First-principles data

AsBO₃Sr₃ (101̄1) (space group P6₃/mmc, hexagonal), terminated by a half layer of As over Sr by DFT-r2SCAN -> surface energy 1.07 J/m2
La₅O₁₂Sn₂ (001) (space group C2/m, monoclinic), terminated by a half layer of La over 2 O and La by DFT-r2SCAN -> surface energy 0.90 J/m2
La2Ag3InGa4 (space group P-4m2), (112) surface, ending in Ag over Ga by DFT-r2SCAN -> surface energy 0.93 J/m2
GaPt₃ (101) (space group I4/mcm, tetragonal), terminated by Pt over PtGa by DFT-r2SCAN -> surface energy 1.64 J/m2